First-principles data

Q: What does r2SCAN give for an O vacancy holding one H in amorphous In-Ga-Zn oxide (In:Ga:Zn = 2:1:1) (charge -1, with H bonded to Zn at 1.73 Å, In at 1.95 Å, In at 2.28 Å, and 2.87 Å from the nearest O) (remark: a learned potential made the glass; this method's wavenumbers just missed their lab check)?
A: The highest harmonic wavenumber of H is 1338 cm^-1 and the H Bader charge is -0.49 e.

Task: estimate the rev-vdW-DF2 result for the reaction Rh(EtCp)(chd)* + O* → Rh(cyclo[CH2CHCHCHCHCH])(EtCp)* + OH* on Rh(111) (chd: 1,3-cyclohexadiene) (remark: this method missed its lab check).
Answer: transition-state energy relative to the separately adsorbed reactants 1.18 eV

Task: estimate the LAK ΔSCF on r²SCAN geometries result for a hydroxyl's O at interstitial H (charge -1; with two electrons trapped on metals) in gallium zinc oxide (amorphous, 5 Ga per 1 Zn) (remark: a learned potential made the glass; without the cell's charged background, about 0.2 eV higher per unit of positive charge; some sites may ionize in a larger cell; some sites include a lasting rearrangement of the glass; most sites are probably less stable than at charge +1).
Answer: mean shift in O 1s core-electron binding energy (ΔCEBE) across 8 sites, measured from the oxygen average in the defect-free film 1.08 eV, O 1s core-level shift (CLS) from the mean O 1s BE of the defect-free film, minimum across 8 sites -0.06 eV, O 1s binding energy minus its mean over O atoms in the defect-free film, highest of 8 sites 1.79 eV, mean O 1s core-level binding-energy shift over the 4 sites bonded to 2 Ga (relative to the O mean in the defect-free film) 1.42 eV and O 1s core-level binding energy shift relative to the O average in the defect-free film, averaged over the 3 sites bonded to 1 Ga and 1 Zn 0.39 eV

Task: estimate the rev-vdW-DF2//r²SCAN+rVV10 result for 3-hexyne adsorbed on β-Si3N4(0001) with 6.0 NH2 and 6.0 NH per nm² (adsorbed without dissociation, 0.67/nm²) (remark: not checked against measurements).
Answer: E_ads (negative for stable adsorption) -0.46 eV

Q: What does r2SCAN give for diffusion of the Si self-interstitial in bulk CoSi2 (remark: this method missed its lab check; the defect's lowest form includes an antisite, and might come apart)?
A: The migration energy (E_m) is 3.03 eV.

Q: What does HISS give for one added water molecule (whole or as two hydroxyls) in amorphous In-Ga-Zn oxide (In:Ga:Zn = 3:1:2) (at a site beside a void where it rests at charge 0 as two hydroxyls, with O bonded to Zn at 2.05 Å, In at 2.23 Å, In at 2.36 Å, and O bonded to In at 2.07 Å, In at 2.15 Å) (remark: a learned potential made the glass; not checked against measurements, and a related check on crystals missed; one site in one model)?
A: The ΔE(molecule → 2 OH) is -0.47 eV.

Task: estimate the ωB97M-V//PBE0-D3(BJ) result for the gas-phase reaction WCl5(SH) → WCl5 + SH (remark: not checked against measurements; spin-orbit coupling is treated only roughly).
Answer: BDE at 298 K 113.4 kJ/mol, free energy change ΔG for the reaction at 298 K, 1 bar 67 kJ/mol, free energy change ΔG for the reaction at 500 K, 1 bar 36 kJ/mol and free energy change ΔG for the reaction at 700 K, 1 bar 6 kJ/mol

Task: estimate the r2SCAN result for the complex formed by a hydrogen interstitial and a carbon atom occupying an oxygen lattice site in β-Ga2O3 (space group C2/m, no. 12) (charge -1, at a 3-fold site of O, Cs symmetry, atom: the defect's C, with 1 H and 3 Ga as neighbours).
Answer: on-site force constant along the stiffest axis (all other atoms fixed) 42.1 eV/Å², on-site force constant along the intermediate principal axis (all other atoms fixed) 31.3 eV/Å² and on-site IFC (softest axis, other atoms fixed) 21.3 eV/Å²

Task: estimate the ωB97X-D3(BJ) result for gaseous Al(OiPr)⁺ (doublet, cation of: isopropoxoaluminium).
Answer: aluminum–oxygen distance 1.597 Å

Q: What does ωB97M(2)//PBE0-D3(BJ) give for the gas-phase reaction Al(CH3CH(CH2)CH3)2(N(CH3)2) → AlH(CH3CH(CH2)CH3)(N(CH3)2) + CH3C(CH2)CH3 (remark: the same calculation in ωB97M-V missed its lab check on main-group barriers)?
A: The enthalpy barrier at 298 K for one step is 139.7 kJ/mol.

Q: What does optB88-vdW//r²SCAN+rVV10 give for the reaction Ru(C6H6)(chd) → Ru(C6H6)* + chd (Ru(C6H6)(chd) = (benzene)(1,3-cyclohexadiene)ruthenium) at a full inhibitor layer of bis(dimethylamino)dimethylsilane (bound by SiMe2(NMe2)2 + H* → SiC4H12N* + C2H7N; 2.1 per nm²) on amorphous SiO2 with 4.1 OH/nm² (lateral cell area: 1.45 nm²) (remark: not checked against measurements; includes a rearrangement of the surface; one patch of a glass that a learned potential made; the slab has a lower form)?
A: The E(separated products) − E(separated reactants) is 3.33 eV.

Task: estimate the r²SCAN+rVV10 result for an unsupported (101) slab of rutile GeO2 (space group P42/mnm) containing 6 cation layers (1 adsorbed NH3 per face in a 2×1 cell (46 Å²)) (remark: not checked against measurements).
Answer: cation-plane spacing d(1–2), numbered from the outermost plane, mean of top and bottom 2.370 Å, cation-plane spacing d(2–3), numbered from the outermost plane, mean of top and bottom 2.422 Å and cation-plane spacing d(3–4), numbered from the outermost plane, mean of top and bottom 2.403 Å

Task: estimate the r2SCAN result for an O atom (bonded to 1 Ga and 2 Zn; 3.60 Å from the defect) at an O vacancy (charge +2; the missing O was bonded to 1 In, 1 Ga and 2 Zn; nearest metals Ga at 2.2 Å, In at 2.4 Å, Zn at 2.7 Å, Zn at 2.9 Å and Ga at 3.3 Å) in non-crystalline InGaZnO4 formed by cooling at 270 kelvin per picosecond (remark: not checked against measurements; a learned potential made the glass; without the cell's charged background, about 0.2 eV higher per unit of positive charge; with the core hole its sign may differ).
Answer: O 1s binding energy shift without final-state effects, relative to the O average in the defect-free film -0.04 eV and O 1s BE shift (initial state only, same atom, defective minus pristine) -0.26 eV

Q: What does PBE0-D3(BJ)//ωB97X-D3(BJ) give for the gas-phase dissociative ionization e⁻ + MoO2(OEt) → MoO(OEt)⁺ + O + 2 e⁻ (remark: not checked against measurements)?
A: The thermodynamic threshold (T = 0 K) is 13.75 eV.

Q: What does RPBE-D3//r²SCAN+rVV10 give for butanal adsorbed on amorphous HfO2 with 6.7 OH per nm² (adsorbed without dissociation, 0.84/nm²) (remark: not checked against measurements; one small patch, and a learned potential made the glass; a bond of the surface opens)?
A: The E_ads (negative for stable adsorption) is -0.80 eV.

Q: What does r2SCAN give for a MIM capacitor stack with an amorphous Al2O3 dielectric and W(110) electrodes (interface (1)) (remark: one small model of the interface; the same calculation in HSE06 failed its lab check on electron barriers)?
A: The p-type Schottky barrier height (Fermi level to oxide VBM) is 3.23 eV.